Simulation summary

Compound, Case, Method, Remark, Result
amorphous In-Ga-Zn oxide (In:Ga:Zn = 2:1:1), "O atom (bonded to 3 In and 1 Zn; 3.44 Å from the defect) at an O vacancy holding two H (charge +2; as one H on metal and a hydroxyl; the missing O was bonded to 4 In; nearest metals In at 2.0 Å, In at 2.3 Å, In at 2.4 Å, In at 2.7 Å and In at 3.6 Å)", LAK on r2SCAN geometries, such values missed their lab check; a learned potential made the glass, ¹⁷O quadrupole coupling constant (C_Q) -3.69 MHz
amorphous In-Zn oxide (In:Zn = 1:3), "O atom (bonded to 2 In and 2 Zn; 3.28 Å from the defect) at an O vacancy (charge 0; the missing O was bonded to 1 In and 3 Zn; nearest metals Zn at 1.7 Å, Zn at 1.9 Å, In at 2.2 Å, Zn at 2.4 Å and Zn at 3.1 Å)", HSE06 on r2SCAN geometries, such values missed their lab check; a learned potential made the glass; it may ionize in a larger cell, ¹⁷O quadrupole coupling constant (C_Q) 2.41 MHz
amorphous phase of InGaZnO4 (270 K/ps quench), "O atom (bonded to 3 In and 1 Ga at 1.86 to 2.45 Å), pristine structure from quench run 1", HSE06 on r2SCAN geometries, such values missed their lab check; a learned potential made the glass, ¹⁷O quadrupole coupling constant (C_Q) 3.43 MHz
amorphous In-Zn oxide (In:Zn = 1:1), "O atom (bonded to 2 In and 2 Zn; to 2 In and 1 Zn without the defect; 3.44 Å from the defect) at an O vacancy holding one H (charge +1; as H on metal; the missing O was bonded to 3 In and 1 Zn; nearest metals In at 2.0 Å, In at 2.3 Å, In at 2.5 Å, Zn at 2.6 Å and Zn at 2.6 Å)", r²SCAN, such values missed their lab check; a learned potential made the glass, ¹⁷O quadrupole coupling constant (C_Q) -2.24 MHz; quadrupole asymmetry parameter η 0.76
amorphous oxide with a metal composition of In:Ga:Zn = 4:2:3, "O atom (of a hydroxyl; neighbours Zn at 2.00 Å (which has 4 O), In at 2.13 Å (6 O), In at 2.22 Å (6 O); H at 1.026 Å; 1.03 Å from the defect) at interstitial H (charge +1; as a hydroxyl; nearest metals Zn at 2.2 Å, Zn at 2.6 Å, In at 2.6 Å, In at 2.7 Å and In at 2.8 Å)", r²SCAN, such values missed their lab check; a learned potential made the glass, ¹⁷O quadrupole coupling constant (C_Q) -3.26 MHz; quadrupole asymmetry parameter η 0.41
amorphous In-Ga-Zn oxide (In:Ga:Zn = 2:2:1), "O atom (bonded to 1 In, 1 Ga and 1 Zn at 1.86 to 2.14 Å), defect-free, quenched sample 2", LAK on r2SCAN geometries, such values missed their lab check; a learned potential made the glass, ¹⁷O quadrupole coupling constant (C_Q) 4.30 MHz
amorphous In-Ga-O with In:Ga = 1:1, "O atom (bonded to 2 In and 1 Ga at 1.81 to 2.21 Å), pristine structure from quench run 2", LAK on r2SCAN geometries, such values missed their lab check; a learned potential made the glass, ¹⁷O quadrupole coupling constant (C_Q) 3.85 MHz
amorphous oxide with a metal composition of In:Ga:Zn = 1:3:2, "O atom (bonded to 1 In and 2 Ga; 3.11 Å from the defect) at an O vacancy (charge 0; the missing O was bonded to 2 In and 1 Ga; nearest metals Ga at 1.6 Å, In at 1.7 Å, In at 2.2 Å, Zn at 2.7 Å and Ga at 2.7 Å)", LAK on r2SCAN geometries, such values missed their lab check; a learned potential made the glass, ¹⁷O quadrupole coupling constant (C_Q) 5.69 MHz